Calculated properties

r2SCAN predicts that Ba3Y2O6 (space group #139) has a self-trapped hole level depth of 1.40 eV and a hole self-trapping energy of 0.454 eV.